When orthorhombic Hf3NbSn2 [Amm2] is calculated with DFT (r2SCAN), the average distance d_avg from Hf to the 14 nearest atoms is 3.223 Å.